Relaxed structures from a DFT study of cleavage through a sheet of interstitial H in the (-111) plane of HfO2 (P21/c); baddeleyite structure, axes a < b < c, β = 100°, 4.57 H per nm² or 2 per primitive cell of the plane, neutral cell, cut between atomic planes 0.67 Å apart, with O outermost on both sides

They can include metastable forms, forms that only their symmetry keeps from distorting, and reference structures, such as a clean host or a free molecule. Many lattices were held, and may come from another functional. Learned potentials proposed many of the starting structures, and made any amorphous part.

A slab (16 Hf and 32 O atoms), relaxed in r2SCAN with the first 13 atoms held:
48
Lattice="6.7134 0 0 3.2234 6.5223 0 0 0 26.7" pbc="T T F"
Hf 4.83 4.479 11.799
Hf 8.064 5.154 11.968
O 6.125 6.042 12.088
Hf 3.095 1.549 12.232
O 2.851 3.744 12.545
O 5.074 0.636 12.746
O 1.157 1.432 13.12
O 5.023 4.087 13.795
O 7.819 4.883 14.169
O 3.329 1.775 14.37
Hf 3.085 3.97 14.683
O 3.278 5.999 14.827
Hf 4.83 0.365 14.947
O 8.402 5.747 7.5
O 1.433 0.066 7.942
O 6.665 3.413 8.042
O 3.576 1.224 8.442
Hf 6.649 5.636 8.388
O 2.965 3.598 8.627
Hf 1.59 2.01 8.651
Hf 4.888 2.725 8.943
Hf 3.052 5.654 8.927
O 6.347 1.282 9.439
O 5.046 4.697 9.65
O 7.842 5.519 9.984
O 1.827 1.747 10.619
O 4.596 2.449 11.005
O 3.313 5.876 11.225
Hf 6.591 1.522 11.545
O 6.762 3.572 11.7
Hf 1.366 1.008 15.143
O 6.137 1.938 15.233
Hf 6.312 3.981 15.37
O 6.101 6.154 15.698
O 1.591 3.059 15.915
O 4.36 3.774 16.296
O 8.283 6.507 16.936
O 1.142 0.808 17.273
O 6.556 4.227 17.478
Hf 8.015 2.786 17.974
Hf 6.367 6.375 17.999
O 3.225 1.91 18.282
Hf 4.601 3.499 18.262
O 2.613 4.284 18.48
Hf 9.479 6.393 18.531
O 6.236 2.098 18.876
O 4.757 5.441 18.98
O 7.727 6.286 19.424

A slab (16 Hf and 32 O atoms), relaxed in r2SCAN with the first 12 atoms held:
48
Lattice="6.7134 0 0 3.2234 6.5223 0 0 0 26.8" pbc="T T F"
Hf 6.575 1.562 11.993
O 6.768 3.591 12.136
Hf 4.83 4.479 12.256
Hf 8.064 5.154 12.425
O 6.125 6.042 12.545
Hf 3.095 1.549 12.689
O 2.851 3.744 13.002
O 5.074 0.636 13.203
O 1.157 1.432 13.578
O 5.023 4.087 14.252
O 7.819 4.883 14.626
O 3.329 1.775 14.827
O 8.405 5.755 7.963
O 1.428 0.079 8.403
O 6.665 3.42 8.493
Hf 6.649 5.653 8.844
O 3.573 1.242 8.879
Hf 1.586 2.024 9.108
O 2.959 3.611 9.1
Hf 4.886 2.739 9.39
Hf 3.053 5.665 9.396
O 6.34 1.299 9.898
O 5.048 4.705 10.103
O 7.836 5.543 10.443
O 1.822 1.757 11.075
O 4.595 2.458 11.46
O 3.312 5.879 11.679
Hf 3.087 3.97 15.124
O 3.289 5.984 15.277
Hf 4.833 0.374 15.402
Hf 1.367 1.004 15.596
O 6.139 1.937 15.688
Hf 6.316 3.983 15.83
O 6.105 6.156 16.154
O 1.592 3.06 16.367
O 4.362 3.775 16.749
O 8.291 6.497 17.386
O 1.145 0.807 17.726
O 6.561 4.229 17.932
Hf 8.019 2.787 18.424
Hf 6.367 6.375 18.449
O 3.232 1.91 18.719
Hf 4.603 3.498 18.714
O 2.615 4.278 18.954
Hf 9.481 6.391 18.984
O 6.238 2.098 19.321
O 4.761 5.442 19.431
O 7.727 6.293 19.876

A slab (16 Hf and 32 O atoms), relaxed in r2SCAN with the first 12 atoms held:
48
Lattice="6.7134 0 0 3.2234 6.5223 0 0 0 24.4" pbc="T T F"
Hf 8.064 5.154 10.719
O 6.125 6.042 10.839
Hf 3.095 1.549 10.983
O 2.851 3.744 11.296
O 5.074 0.636 11.497
O 1.157 1.432 11.871
O 5.023 4.087 12.545
O 7.819 4.883 12.92
O 3.329 1.775 13.12
Hf 3.085 3.97 13.434
O 3.278 5.999 13.578
Hf 4.83 0.365 13.697
O 8.394 5.754 6.244
O 1.425 0.081 6.689
O 6.661 3.423 6.796
Hf 6.641 5.653 7.135
O 3.571 1.243 7.17
Hf 1.579 2.025 7.404
O 2.952 3.612 7.4
Hf 4.881 2.733 7.694
Hf 3.04 5.669 7.671
O 6.339 1.294 8.19
O 5.04 4.714 8.392
O 7.831 5.546 8.733
O 1.823 1.743 9.369
O 4.59 2.461 9.752
O 3.303 5.886 9.966
Hf 6.587 1.538 10.3
O 6.758 3.583 10.431
Hf 4.815 4.512 10.519
Hf 1.365 1.007 13.897
O 6.135 1.936 13.985
Hf 6.307 3.98 14.116
O 6.1 6.155 14.45
O 1.591 3.058 14.665
O 4.357 3.776 15.048
O 8.286 6.496 15.684
O 1.14 0.805 16.024
O 6.555 4.225 16.226
Hf 8.012 2.786 16.722
Hf 6.363 6.372 16.745
O 3.228 1.907 17.017
Hf 4.601 3.494 17.013
O 2.609 4.276 17.246
Hf 9.476 6.388 17.281
O 6.233 2.096 17.62
O 4.755 5.438 17.727
O 7.723 6.287 18.173

A slab (2 H, 16 Hf and 32 O atoms), relaxed in r2SCAN with the first 12 atoms held:
50
Lattice="6.7134 0 0 3.2234 6.5223 0 0 0 24.4" pbc="T T F"
Hf 8.064 5.154 10.719
O 6.125 6.042 10.839
Hf 3.095 1.548 10.982
O 2.851 3.744 11.296
O 5.075 0.636 11.497
O 1.157 1.432 11.871
O 5.023 4.087 12.545
O 7.819 4.882 12.92
O 3.33 1.775 13.12
Hf 3.085 3.97 13.434
O 3.278 5.999 13.577
Hf 4.83 0.364 13.697
H 8.596 5.105 5.483
O 8.411 5.781 6.143
O 1.404 0.075 6.722
O 6.735 3.419 6.863
O 3.592 1.212 7.167
Hf 6.521 5.672 7.171
O 2.962 3.625 7.334
Hf 1.574 2.04 7.421
Hf 4.897 2.714 7.662
Hf 3.108 5.631 7.81
O 6.315 1.258 8.173
O 5.032 4.723 8.379
O 7.86 5.495 8.689
O 1.81 1.751 9.367
O 4.577 2.462 9.726
O 3.329 5.894 9.959
Hf 6.572 1.549 10.296
O 6.747 3.584 10.445
Hf 4.825 4.487 10.556
Hf 1.356 1.031 13.861
O 6.146 1.934 13.971
Hf 6.322 3.969 14.121
O 6.075 6.147 14.457
O 1.604 3.057 14.691
O 4.37 3.768 15.049
O 5.033 0.023 15.727
O 1.148 0.796 16.037
O 6.578 4.26 16.243
Hf 6.296 6.41 16.606
Hf 7.996 2.805 16.755
Hf 4.606 3.479 16.995
O 3.218 1.894 17.082
O 2.589 4.307 17.249
Hf 9.596 6.369 17.245
O 6.159 2.1 17.554
O 4.776 5.444 17.695
O 7.707 6.26 18.274
H 4.297 0.414 18.933

A slab (2 H, 16 Hf and 32 O atoms), relaxed in r2SCAN with the first 12 atoms held:
50
Lattice="6.7134 0 0 3.2234 6.5223 0 0 0 24.4" pbc="T T F"
Hf 8.064 5.154 10.719
O 6.125 6.042 10.839
Hf 3.095 1.549 10.983
O 2.851 3.744 11.296
O 5.074 0.636 11.497
O 1.157 1.432 11.871
O 5.023 4.087 12.545
O 7.819 4.883 12.92
O 3.329 1.775 13.12
Hf 3.085 3.97 13.434
O 3.278 5.999 13.578
Hf 4.83 0.365 13.697
H 8.616 6.306 5.401
O 8.434 5.752 6.161
O 1.394 0.088 6.718
O 6.731 3.418 6.878
O 3.588 1.235 7.102
Hf 6.521 5.684 7.155
Hf 1.567 2.059 7.428
O 2.951 3.624 7.435
Hf 4.891 2.725 7.67
Hf 3.114 5.636 7.814
O 6.311 1.266 8.187
O 5.045 4.741 8.382
O 7.858 5.495 8.68
O 1.812 1.736 9.371
O 4.579 2.464 9.732
O 3.324 5.889 9.963
Hf 6.571 1.549 10.299
O 6.75 3.583 10.443
Hf 4.826 4.488 10.555
Hf 1.356 1.032 13.861
O 6.146 1.935 13.972
Hf 6.321 3.97 14.12
O 6.074 6.146 14.456
O 1.603 3.057 14.691
O 4.369 3.767 15.049
O 5.033 0.025 15.726
O 1.148 0.797 16.036
O 6.578 4.26 16.244
Hf 6.296 6.41 16.605
Hf 7.996 2.805 16.755
Hf 4.604 3.479 16.996
O 3.218 1.893 17.084
Hf 9.596 6.37 17.245
O 2.588 4.307 17.25
O 6.159 2.099 17.557
O 4.775 5.445 17.694
O 7.707 6.263 18.273
H 4.296 0.424 18.925

A slab (2 H, 16 Hf and 32 O atoms), relaxed in r2SCAN with the first 12 atoms held:
50
Lattice="6.7134 0 0 3.2234 6.5223 0 0 0 24.4" pbc="T T F"
Hf 8.064 5.154 10.719
O 6.125 6.042 10.839
Hf 3.095 1.549 10.983
O 2.851 3.744 11.296
O 5.074 0.636 11.497
O 1.157 1.432 11.871
O 5.023 4.087 12.545
O 7.819 4.883 12.92
O 3.329 1.775 13.12
Hf 3.085 3.97 13.434
O 3.278 5.999 13.578
Hf 4.83 0.365 13.697
H 8.612 6.309 5.406
O 8.433 5.743 6.159
O 1.391 0.085 6.717
O 6.728 3.412 6.874
O 3.588 1.231 7.093
Hf 6.519 5.68 7.153
Hf 1.565 2.056 7.425
O 2.947 3.619 7.437
Hf 4.888 2.721 7.665
Hf 3.113 5.632 7.813
O 6.309 1.262 8.186
O 5.043 4.739 8.38
O 7.854 5.494 8.679
O 1.812 1.733 9.369
O 4.58 2.463 9.73
O 3.323 5.887 9.963
Hf 6.572 1.548 10.298
O 6.751 3.582 10.442
Hf 4.826 4.487 10.554
Hf 1.354 1.032 13.862
O 6.143 1.936 13.974
Hf 6.322 3.971 14.117
O 6.081 6.155 14.453
O 1.601 3.056 14.686
O 4.368 3.785 15.046
O 5.039 0.026 15.739
O 1.139 0.781 16.037
O 6.584 4.257 16.227
Hf 6.291 6.41 16.603
Hf 8.008 2.8 16.75
O 3.233 1.901 16.98
Hf 4.618 3.465 16.99
O 2.598 4.288 17.316
Hf 9.601 6.361 17.264
O 6.17 2.11 17.543
O 4.791 5.435 17.701
O 7.684 6.295 18.249
H 7.484 5.826 19.06

A slab (2 H, 16 Hf and 32 O atoms, net moment 2 μB), relaxed in r2SCAN with the first 12 atoms held:
50
Lattice="6.7134 0 0 3.2234 6.5223 0 0 0 24.4" pbc="T T F"
Hf 8.064 5.154 10.719
O 6.125 6.042 10.839
Hf 3.095 1.548 10.982
O 2.851 3.744 11.296
O 5.075 0.636 11.497
O 1.157 1.432 11.871
O 5.023 4.087 12.545
O 7.819 4.882 12.92
O 3.33 1.775 13.12
Hf 3.085 3.97 13.434
O 3.278 5.999 13.577
Hf 4.83 0.364 13.697
H 8.636 5.539 5.336
O 8.47 5.869 6.219
O 1.373 0.109 6.752
O 6.693 3.354 6.876
O 3.572 1.242 7.131
Hf 6.483 5.712 7.131
O 2.967 3.621 7.324
Hf 1.558 2.057 7.429
Hf 4.885 2.698 7.678
Hf 3.097 5.624 7.821
O 6.302 1.252 8.242
O 5.006 4.704 8.382
O 7.896 5.429 8.702
O 1.813 1.789 9.388
O 4.577 2.471 9.75
O 3.34 5.898 10.002
Hf 6.572 1.555 10.31
O 6.743 3.585 10.468
Hf 4.824 4.497 10.552
Hf 1.356 1.021 13.865
O 6.15 1.934 13.948
Hf 6.322 3.964 14.107
O 6.064 6.143 14.415
O 1.603 3.048 14.667
O 4.367 3.73 15.029
O 4.998 0.089 15.714
O 1.174 0.815 16.035
O 6.591 4.266 16.174
Hf 6.306 6.417 16.595
Hf 8.009 2.82 16.739
Hf 4.623 3.461 16.987
O 3.214 1.897 17.092
O 2.608 4.277 17.285
Hf 9.634 6.329 17.285
O 6.2 2.164 17.541
O 4.808 5.409 17.665
O 7.648 6.172 18.198
H 7.481 6.502 19.081

A slab (2 H, 16 Hf and 32 O atoms), relaxed in r2SCAN with the first 12 atoms held:
50
Lattice="6.7134 0 0 3.2234 6.5223 0 0 0 24.4" pbc="T T F"
Hf 8.064 5.154 10.719
O 6.125 6.042 10.839
Hf 3.095 1.549 10.983
O 2.851 3.744 11.296
O 5.074 0.636 11.497
O 1.157 1.432 11.871
O 5.023 4.087 12.545
O 7.819 4.883 12.92
O 3.329 1.775 13.12
Hf 3.085 3.97 13.434
O 3.278 5.999 13.578
Hf 4.83 0.365 13.697
O 8.396 5.755 6.242
O 1.425 0.082 6.687
O 6.663 3.426 6.797
Hf 6.644 5.654 7.134
O 3.572 1.243 7.169
Hf 1.582 2.025 7.403
O 2.955 3.612 7.395
Hf 4.882 2.733 7.695
Hf 3.042 5.67 7.671
O 6.339 1.294 8.189
O 5.039 4.714 8.392
O 7.833 5.546 8.732
O 1.824 1.741 9.368
O 4.59 2.459 9.751
O 3.304 5.886 9.966
Hf 6.587 1.538 10.3
O 6.758 3.583 10.431
Hf 4.815 4.512 10.52
Hf 1.364 1.007 13.896
O 6.133 1.936 13.987
Hf 6.301 3.981 14.12
O 6.102 6.155 14.45
O 1.586 3.061 14.662
O 4.354 3.784 15.054
O 8.287 6.481 15.681
O 1.141 0.8 16.016
O 6.552 4.223 16.237
Hf 8.018 2.785 16.714
Hf 6.364 6.372 16.74
O 3.232 1.905 16.988
Hf 4.601 3.496 17.035
O 2.608 4.274 17.261
Hf 9.48 6.389 17.275
O 6.25 2.083 17.617
O 4.755 5.451 17.732
O 7.725 6.308 18.174
H 4.495 2.692 19.36
H 4.227 3.384 19.482

A periodic cell of the crystal with a sheet of the guest (2 H, 16 Hf and 32 O atoms), relaxed in r2SCAN with its height free:
50
Lattice="6.7134 0 0 3.2234 6.5223 0 -0.2666 -3.4117 12.6308" pbc="T T T"
H 3.814 5.046 0.051
O 8.504 5.902 0.317
H 3.567 4.43 0.381
O 1.425 0.163 0.703
O 6.851 3.505 0.896
Hf 6.593 5.721 1.212
O 3.568 1.212 1.417
Hf 1.632 2.103 1.519
Hf 4.88 2.741 1.673
O 2.91 3.62 1.939
Hf 3.112 5.694 1.91
O 6.368 1.356 2.246
O 5.102 4.772 2.413
O 7.896 5.572 2.796
O 1.818 1.647 3.504
O 4.639 2.477 3.872
O 6.849 -0.622 4.058
Hf 6.61 1.567 4.393
O 6.807 3.6 4.495
Hf 4.861 4.489 4.62
Hf 8.099 5.16 4.792
O 2.938 -0.478 4.93
Hf 3.13 1.552 5.073
O 2.886 3.749 5.379
O 5.109 0.637 5.591
O 7.907 1.45 5.974
O 5.063 4.088 6.617
O 4.638 -1.632 7.001
O 3.37 1.778 7.214
Hf 3.125 3.977 7.514
O 6.813 -0.518 7.67
Hf 4.875 0.368 7.786
Hf 8.106 1.049 7.966
O 6.167 1.933 8.072
Hf 6.359 3.958 8.198
O 2.897 -0.369 8.538
O 8.336 3.057 8.726
O 4.432 3.854 9.093
O 5.075 -0.008 9.79
O 7.863 0.79 10.167
O 3.368 -2.339 10.346
Hf 3.147 -0.147 10.654
O 3.33 1.903 10.773
Hf 8.095 2.794 10.932
Hf 4.631 3.491 11.09
O 6.199 -2.181 11.179
Hf 6.367 -0.155 11.393
O 6.079 2.04 11.703
O 1.641 -1.027 11.9
O 4.442 -0.445 12.25

A periodic cell of the crystal with a sheet of the guest (2 H, 16 Hf and 32 O atoms), relaxed in r2SCAN with its height free:
50
Lattice="6.7134 0 0 3.2234 6.5223 0 -0.2666 -3.4117 12.6532" pbc="T T T"
O 8.57 5.601 0.307
O 1.398 0.025 0.68
O 6.83 3.419 0.889
Hf 6.596 5.599 1.218
O 3.549 1.104 1.524
Hf 1.622 2.008 1.487
Hf 4.847 2.711 1.665
O 2.932 3.564 1.79
Hf 3.12 5.599 1.897
O 6.346 1.276 2.214
O 5.1 4.702 2.422
O 7.9 5.455 2.79
O 1.787 1.673 3.493
O 4.619 2.447 3.861
O 0.123 -0.673 4.048
Hf 6.586 1.523 4.369
O 6.776 3.552 4.544
Hf 4.843 4.447 4.639
Hf 8.081 5.117 4.796
O 2.922 -0.508 4.885
Hf 3.106 1.515 5.062
O 2.862 3.709 5.382
O 5.088 0.595 5.581
O 7.886 1.372 5.955
O 5.026 4.097 6.63
O 4.613 -1.664 7.009
O 3.347 1.751 7.193
Hf 3.098 3.942 7.522
O 6.778 -0.553 7.7
Hf 4.847 0.339 7.793
Hf 8.08 1.014 7.95
O 6.145 1.906 8.048
Hf 6.333 3.93 8.203
O 2.873 -0.375 8.535
O 8.318 3.008 8.74
O 4.399 3.785 9.094
O 5.042 -0.014 9.809
O 7.842 0.747 10.175
O 3.334 -2.344 10.288
Hf 3.102 -0.13 10.675
O 3.304 1.887 10.818
Hf 8.096 2.766 10.942
Hf 4.617 3.442 11.097
O 6.197 -2.177 11.176
Hf 6.351 -0.154 11.392
O 6.117 2.041 11.708
O 1.652 -1.101 11.924
H 4.179 -2.133 12.058
O 4.396 -0.229 12.296
H 4.39 -2.634 12.562
